Simulation summary

## half-Heusler TiCoAs (space group F-43m, cubic)
LDA results
bulk modulus K: 194 GPa

## orthorhombic AlCoNiCu intermetallic (space group Pmmm, orthorhombic)
PBEsol results
bulk modulus K: 190 GPa

## orthorhombic iron scandium silicide FeSc<sub>2</sub>Si<sub>2</sub> (space group Immm, orthorhombic)
r2SCAN results
bulk modulus K: 135 GPa

## trigonal tantalum chromium carbide Ta<sub>4</sub>Cr<sub>2</sub>C<sub>3</sub> (space group P3m1, trigonal)
PBEsol results
bulk modulus K: 262 GPa

## SbGaN2 (space group P-3m1), on the lattice of AlGaN2
PBEsol results
bulk modulus K: 578 GPa

## trigonal strontium calcium magnesium hydride SrCaMgH<sub>6</sub> (space group P3m1, trigonal)
N12 results
bulk modulus K: 50 GPa

## Cu8SF6 (space group R-3)
PET-MAD-S 1.6+D3(BJ) (machine-learned potential) results
remark: doubtful: it relaxed to a cell whose proportions differ from the given one's by over 8%
bulk modulus K: 55 GPa

## orthorhombic TaMoAuAl<sub>5</sub> intermetallic (space group Pmm2, orthorhombic)
r2SCAN results
bulk modulus K: 154 GPa